Simulation summary

compound & symmetry & functional & atomic volume [A^3/atom] \\
\hline
As$_{2}$PdY$_{2}$ & P6$_{3}$mc & DFT-r2SCAN & 22.0 \\
PbSn5Se6 & C2/m & PET-MAD-S 1.6 (machine-learned potential) & 27.8 \\
GeIn$_{5}$S$_{2}$Se$_{2}$ & C2/m & DFT-r2SCAN & 23.4 \\
HgMg$_{3}$Se$_{2}$Te$_{2}$ & Cmm2 & DFT-PBEsol & 30.1 \\
Ni$_{6}$PdPt$_{5}$ & Immm & DFT-PBEsol & 12.8 \\
Ag$_{3}$Cu$_{2}$IrNi$_{6}$ & Immm & DFT-PBEsol & 12.4 \\
CaPt$_{3}$Sc$_{2}$ & P4/mmm & DFT-r2SCAN & 18.8 \\
MnNi$_{2}$O$_{4}$ & Fd$\bar{3}$m & DFT-r2SCAN & 10.0 \\
ZrCo2Al & Pm-3m & MACE-MPA-0 (machine-learned potential) & 13.9 \\
AsS$_{2}$Sc$_{3}$ & C2/m & DFT-HSE06 & 18.4 \\
Hg$_{3}$Te$_{5}$Zn$_{2}$ & Imm2 & Stillinger-Weber (force field) & 31.5 \\
GeSi$_{2}$ & P2$_{1}$/m & DFT-r2SCAN & 20.9 \\